Calculated properties

sapphire (Al2O3), Ge_Al-Ca_Al complex, charge +2, spin 1, about C1 symmetry, nucleus: O with 3 Al at 1.86 to 1.93 Å and 1 Ca at 2.14 Å, 2.14 Å from the atom with the most spin
functional: HSE06
net p spin on the atom (in its PAW sphere): 0.338 electrons

HfZrO4 in No. 7, H_i-Al_Hf complex, polar orthorhombic phase, Hf and Zr in alternate (001) planes, charge +1, spin 1/2, about C1 symmetry, nucleus: O with 2 Hf at 2.06 to 2.13 Å and 1 Zr at 2.19 Å, 2.59 Å from the atom with the most spin
functional: HSE06
remark: a lower, rearranged state exists
net p spin on the atom (in its PAW sphere): 0.071 electrons

w-AlN, O_N-Li_Al complex, charge 0, spin 1/2, about Cs symmetry, nucleus: N with 4 Al at 1.88 to 1.89 Å, 2.9 Å from the atom with the most spin
functional: HSE06
net p spin on the atom (in its PAW sphere): 0.032 electrons

β-Ga2O3 in No. 12, Be_Ga-Al_Ga complex, charge 0, spin 1/2, on the Ga site with 4 O at a mean 1.84 Å and the Ga site with 6 O at a mean 2.00 Å, about C1 symmetry, nucleus: O with 1 Be at 2.01 Å and 2 Ga at 2.08 Å, with the most spin
functional: HSE06
net p spin on the atom (in its PAW sphere): 0.725 electrons